According to MACE-MPA-0 (machine-learned potential), B1 LaAs ((001) in-plane biaxial strain of -3%) has a lowest optical phonon at the zone centre (negative if imaginary) of 105.4 cm⁻¹. At the SevenNet-l3i5 (machine-learned potential) level, trigonal CaCdZnO3 (calcium cadmium zinc oxide) in P3m1, #156 shows a lowest optical phonon at the zone centre (negative if imaginary) of 33.93 cm⁻¹. At the PBEsol level, a sheet of GeSb2Te4 shows a lowest optical phonon at the zone centre (negative if imaginary) of 37.00 cm⁻¹. At the PBEsol level, cubic ordered In0.75Ga0.25P in P-43m, #215 shows a lowest optical phonon at the zone centre (negative if imaginary) of 62.22 cm⁻¹. At the GFN1-xTB (tight binding) level, trigonal PbSi3C4 in P3m1, #156 shows a lowest optical phonon at the zone centre (negative if imaginary) of 88.76 cm⁻¹. According to SevenNet-0 (machine-learned potential), trigonal HfRuN2 (hafnium ruthenium nitride) in P-3m1, #164 has a lowest optical phonon at the zone centre (negative if imaginary) of -103.7 cm⁻¹. According to SevenNet-0 (machine-learned potential), Sn2Ge3C7 in P3m1 (remark: doubtful: it relaxed to a cell whose proportions differ from the given one's by over 8%) has a lowest optical phonon at the zone centre (negative if imaginary) of 26.20 cm⁻¹. At the PET-OMat-S (machine-learned potential) level, orthorhombic Eu2CrMnSb4 (europium chromium manganese antimonide) in Imm2, #44 shows a lowest optical phonon at the zone centre (negative if imaginary) of 23.94 cm⁻¹. At the MACE-MPA-0+D3(BJ) (machine-learned potential) level, orthorhombic Na2ZnSnO4 (sodium zinc tin oxide) in C222_1, #20 shows a lowest optical phonon at the zone centre (negative if imaginary) of 54.14 cm⁻¹. At the MACE-MPA-0 (machine-learned potential) level, orthorhombic Ga3AsSb2 in Imm2, #44 shows a lowest optical phonon at the zone centre (negative if imaginary) of 57.32 cm⁻¹. At the rigid-ion Morse (force field) level, tetragonal Zr2GeO6 in I4/mmm, #139 shows a lowest optical phonon at the zone centre (negative if imaginary) of -172.6 cm⁻¹. At the PET-MAD-S 1.6 (machine-learned potential) level, MoRu in P-6m2 shows a lowest optical phonon at the zone centre (negative if imaginary) of 117.0 cm⁻¹. According to SevenNet-l3i5 (machine-learned potential), tetragonal HfSnN2F2 in P-4m2, #115 has a lowest optical phonon at the zone centre (negative if imaginary) of 84.06 cm⁻¹. According to LDA, Mo2SSe2Te in P3m1 (+1% biaxial strain in the (0001) plane) has a lowest optical phonon at the zone centre (negative if imaginary) of 27.73 cm⁻¹. According to r2SCAN, monoclinic ScGaAl2N4 (scandium gallium aluminum nitride) in Pm, #6 ((010) in-plane biaxial strain of +3%) has a lowest optical phonon at the zone centre (negative if imaginary) of 148.8 cm⁻¹, a mean electronic relative permittivity of 5.206 and a long-wavelength refractive index (mean over directions) of 2.282. According to MACE-MPA-0 (machine-learned potential), tetragonal intermetallic IrAl2 in P4/mmm, #123 (+1.5% strain along [110], no Poisson relaxation) has a lowest optical phonon at the zone centre (negative if imaginary) of 150.9 cm⁻¹.